Calculated properties

Within r2SCAN+rVV10, a single Ir adatom on Ir(111) with 25% of the surface-layer atoms replaced by Zn (remark: the added element's arrangement is assumed) is found to have a distance to the nearest Ir atom (at its lowest site) of 2.44 Å, a height above the clean surface's outermost atom (at its lowest site) of 1.68 Å, a Bader charge (at its lowest site) of -0.16 e and a magnitude of its Hirshfeld spin moment (at its lowest site) of 0.31 μB.